DFT results

compound, space group, method, result
Y4Mg3Ir, P4/mmm, r²SCAN, calculated band-gap energy (incl. SOC) 0.00 eV
tetragonal RbKSnCl4, I4mm, r²SCAN+rVV10, ⟨V_Bader⟩(Rb) 31.4 Å³; ⟨V_Bader⟩(K) 24.4 Å³; ⟨V_Bader⟩(Sn) 20.4 Å³; ⟨V_Bader⟩(Cl) 37.4 Å³